DFT results

According to DFT (r2SCAN), B2 RhMn has a stabilisation energy of non-collinear magnetic order with respect to the lowest-energy collinear order of 0.0 meV per magnetic atom, a noncollinear stabilization energy with the crystal structure held fixed of 0.0 meV per magnetic atom, a noncoplanar stabilization energy relative to the most stable coplanar or collinear spin configuration of 0.0 meV per magnetic atom, a stabilization energy of the most stable spin configuration found, collinear or not, relative to the trial's own configuration of 0.0 meV per magnetic atom, a net moment per magnetic atom from an unconstrained noncollinear calculation of 0.00 Bohr magnetons and a magnetization allowing for noncollinear spins of 0.00 T.